DFT results

r2SCAN run on NbNiPd2 in Pmmn finished: stiffness matrix element C44 = 64.0 GPa, stiffness matrix element C55 = 63.7 GPa, stiffness matrix element C66 = 44.3 GPa
r2SCAN run on SrCoZr2N4 in Cmcm finished: stiffness matrix element C44 = 85.9 GPa, stiffness matrix element C55 = 103 GPa, stiffness matrix element C66 = 84.8 GPa
r2SCAN run on YbZnSn in P63mc, #186 finished: stiffness matrix element C11 = 121 GPa, stiffness matrix element C12 = 45.8 GPa, stiffness matrix element C13 = 32.1 GPa, stiffness matrix element C33 = 81.9 GPa, stiffness matrix element C44 = 55.5 GPa
r2SCAN run on CdGaIO6 in P-31c, #163 finished: stiffness matrix element C11 = 269 GPa, stiffness matrix element C12 = 132 GPa, stiffness matrix element C13 = 72.9 GPa, stiffness matrix element C33 = 146 GPa, stiffness matrix element C44 = 40.8 GPa, stiffness matrix element C15 = 8.2 GPa